We ran r2SCAN on r2SCAN+rVV10 geometries on the reaction Si-O + H2 → Si-H + H-O of one molecule with one Si-O bond in vitreous Hf<sub>2</sub>Si<sub>2</sub>O<sub>5</sub>N<sub>2</sub> (at one 1.64 Å bond picked for a low transition state, with the attacked Si bonded to 3 O and 1 N, and the leaving O to 1 Si and 2 Hf at angles of 90° and 138° to the bond) (remark: not checked against measurements; a learned potential made the glass; the search is unsure in glasses with a metal) and found that its energy of the pre-reaction complex relative to the gas-phase molecule and the bare glass is 0.12 eV.
When a shorted capacitor of monoclinic (P21/c) Hf0.5Zr0.5O2 (001) between N-ended TiN(111) electrodes (8 cation planes thick, ordered alloy, clamped to the polar phase's lattice, twofold axis a along the polar phase's long axis, rock-salt TiN strained to fit the film, abrupt single-domain model, at the narrower of its two interfaces) is calculated with r2SCAN+rVV10 (remark: not checked against measurements; an electrode reconstructed; the film reconstructed here), the areal density of O(film)–Ti(electrode) contacts is 3.8 per nm², the minimum d(O–Ti) across the interface (film O, electrode Ti) is 1.86 Å, the mean separation of film O and electrode Ti atoms in contact across the interface is 1.96 Å, the areal density of Hf(film)–N(electrode) contacts is 3.8 per nm², the minimum d(Hf–N) across the interface (film Hf, electrode N) is 2.18 Å and the mean separation of film Hf and electrode N atoms in contact across the interface is 2.47 Å.
When the reaction Ru(cymene)(tmm)* → Ru(CH2C(CH)CH2)(cymene)* + H* on Ru(0001) precovered with 3.8 NH per nm² (1.59 nm² cell, cymene: p-cymene, tmm: trimethylenemethane) is calculated with RPBE//rev-vdW-DF2 (remark: the reactant is unbound in this method, so this means little; the top lies below the separated reactants or products), the activation energy (E<sub>a</sub>) relative to the adsorbed reactant state is -0.30 eV.
When an interstitial Ta atom (Ta<sub>i</sub>) in Si<sub>2</sub>ON<sub>2</sub> [Cmc2<sub>1</sub>, #36] is calculated with DD-RSH-CAM (remark: a lower state may be missing; spin-orbit coupling matters here, and is left out; less sure for a partly filled d or f shell; a charge may not be stable; an unsure finite-size correction; the carriers may be the host's own; the host's gap may be too wide; this method missed its lab check), the (−3/−5) charge transition level below the CBM is 0.04 eV.
We ran r2SCAN+rVV10 on one O atom on free-standing monolayer h-BN with a four-atom hole (one N and its three neighbours) whose 6 rim atoms are replaced by O (where it lands) (remark: bonds of the sheet break open) and found that its out-of-plane distance from the sheet's midplane is 1.29 Å, its AIM atomic charge q(O) is -0.98 e, its site-projected magnetic moment of O inside its PAW sphere is 0.00 Bohr magnetons, its minimum O(guest)–B(sheet) distance is 1.42 Å, its minimum O(guest)–N(sheet) distance is 1.44 Å and its greatest distance by which a membrane atom is displaced is 0.81 Å.
We ran G₀W₀@r2SCAN + r2SCAN+rVV10 relaxation energies on an Ag atom occupying a Sb lattice site (AgSb) in stibnite (Sb<sub>2</sub>S<sub>3</sub>) (on the 4c site with 6 S neighbours at a mean 2.84 Å) (remark: a lower state may be missing; less sure for a partly filled d or f shell; not converged with the cell's size; not checked against measurements) and found that its (+2/0) charge transition level above the VBM is 0.24 eV.
We ran DFT-r2SCAN on palladium silicide (PdSi) [Pnma, #62] (MnP-type structure, axes b < a < c, in tension along [100], other stresses relaxed) (remark: past the first instability in r2SCAN) and found that its d<sub>min</sub>(Pd–Pd) at peak stress (neighbor pairs of the unstrained lattice) is 2.88 Å, its maximum Pd-Pd distance at maximum stress among pairs that are neighbors at zero strain is 3.34 Å, its shortest Pd–Si bond length at peak stress among bonds present in the unstrained crystal is 2.47 Å, its max. Pd-Si interatomic distance at max. stress (zero-strain neighbor list) is 2.68 Å, its d<sub>min</sub>(Si–Si) at peak stress (neighbor pairs of the unstrained lattice) is 2.91 Å and its maximum Si-Si distance at maximum stress among pairs that are neighbors at zero strain is 2.91 Å.
When the surface reaction Ni(CH<sub>2</sub>CHCH<sub>2</sub>)<sub>2</sub>_ads → Ni(CH<sub>2</sub>CHCH<sub>2</sub>)_ads + CH<sub>2</sub>CHCH<sub>2</sub>_ads on Ni<sub>2</sub>Al<sub>3</sub>(10-11), Al termination is calculated with RPBE//rev-vdW-DF2, the activation energy (E<sub>a</sub>) relative to the adsorbed reactant state is 0.18 eV and the E<sub>TS</sub> − E(gas-phase reactant) is -1.96 eV.
We ran r2SCAN-D4//ωB97X-D3(BJ) on an intermediate of the gas-phase ligand exchange MoO2I2 + Al(N(CH3)2)3 → MoO2(N(CH3)2)I + Al(N(CH3)2)2I (singlet, with both the old and the new bonds) (remark: not checked against measurements) and found that its ΔH(298 K) relative to separated reactants is -101.9 kJ/mol.
We ran DD-r2SCAN on the B-Sc pair (BAl–ScAl) in 2H-AlN (in its lowest form at each charge) (remark: not checked against measurements) and found that its Ω<sub>rel</sub> at q = 0 is -3.2 Å³, its strain derivative of the formation energy in charge state 0 under tensile biaxial strain in the (001) plane is 13 meV/%, its dE_f/dε for uniaxial stress ∥ [100] (ε > 0 in tension, q = 0, min. over orientations) is -12 meV/% and its strain sensitivity of the defect formation energy under [100] uniaxial tensile stress, signed maximum over orientations (q = 0) is 16 meV/%.
We ran HISS on oxygen vacancy near the a-La<sub>2</sub>O<sub>3</sub>/a-HfO<sub>2</sub> interface (5.7 Å into the amorphous La2O3 from interface 1, at a site bonded to 4 La) (remark: one site in one model; the glass itself may hold the carrier; includes a wider rearrangement of the stack; not converged with the cell's size; the same calculation in HSE06 missed its lab check) and found that its thermodynamic charge-state transition energy (-1/-2) measured from the valence band top of amorphous La<sub>2</sub>O<sub>3</sub> is 5.00 eV.
When a single Sb adatom at an A step (with a square microfacet) of Re(0001) is calculated with transition-state theory on r2SCAN+rVV10 (remark: this method missed its lab check on barriers; only a scale, as the barrier is under 3 kT), the rate constant k(100 °C) per path for terrace hops is 1.1e+11 s⁻¹, the rate constant k(250 °C) per path for terrace hops is 2.2e+11 s⁻¹ and the rate constant k(400 °C) per path for terrace hops is 3.3e+11 s⁻¹.
We ran HSE06 on r2SCAN geometries on a Ga atom (bonded to 4 O at 1.81 to 1.86 Å) in amorphous In-Ga-Zn oxide (In:Ga:Zn = 2:1:3) (defect-free, quenched sample 5) (remark: such values missed their lab check; a learned potential made the glass) and found that its ⁷¹Ga QCC (C_Q) is 19.3 MHz.
We ran ωB97M-V/SMD//B3LYP-D4 on the first TS in HF<sub>2</sub>⁻-mediated Si-Si bond cleavage of the silicon cluster Si(OH)<sub>3</sub>-Si(SiH<sub>3</sub>)<sub>3</sub> in water (3 further explicit waters, etchant at 1 mol/L, associative path; at this point: Si-F forms) and found that its Si–Si(leaving group) Wiberg bond index is 0.84, its IAO charge on the central Si atom is 1.58 e, its partial charge on the leaving silicon from intrinsic atomic orbital analysis is -0.27 e and its Si-F Wiberg bond order (forming bond) is 0.21.
When B in the Σ11 (113) symmetric grain boundary with a [1-10] tilt axis in bcc W (1.0 solute atoms per nm²) is calculated with DFT-PBEsol (remark: the same calculation in r2SCAN missed its lab check), the segregation energy at the most favorable segregation site, referenced to the lowest-energy bulk W site (negative means segregation is favorable) is -4.43 eV.
We ran DFT-HSE06 on N substituting for O near the a-HfO<sub>2</sub>/a-InGaZn<sub>4</sub>O<sub>7</sub> interface (0.8 Å into the amorphous InGaZn4O7 from interface 2, at a site bonded to 1 Hf + 1 In + 2 Zn, Fermi level at the VBM of amorphous InGaZn4O7, against N2 molecules and O2 molecules) (remark: one site in one model; includes a wider rearrangement of the stack; not checked against measurements) and found that its formation energy of the defect with charge q = +5 is -5.70 eV and its formation energy of the defect with charge q = +1 is 2.43 eV.